First-principles data

## Zn2HfO4 (zinc hafnium oxide) (Pbam, No. 55), (010) slab, 9.6 Å film
PBEsol results
electron affinity (EA): 3.26 eV

## ordered GaTe0.5Se0.5, sheet
HISS results
electron affinity (EA): 3.66 eV

## Sn2O3 (tin oxide), Bi substituting for Sn (6-fold site) in a sheet, 1 in 12
PBEsol results
remark: doubtful
electron affinity (EA): 5.44 eV

## Cd3S2Se (Cc, No. 9), (010) slab, 10.9 Å film
r²SCAN results
electron affinity (EA): 4.35 eV

## YZnPS, neutral P-on-S antisite in a sheet, 32-atom cell
HISS results
remark: doubtful
electron affinity (EA): 5.73 eV

## HfZrTi2S8 (C2/m), sheet, 2 layers
HSE06+D3 results
electron affinity (EA): 5.45 eV

## CdSe (Pmmn), (100) surface, 10.8 Å film
HSE06 results
electron affinity (EA): 4.17 eV
measured: CdSe (P63mc): electron affinity 4.95 eV (approximate value)

## NaAgC2 (sodium silver carbide) (P4/mmm, No. 123), (110) slab, 10.5 Å film
r²SCAN results
electron affinity (EA): 3.63 eV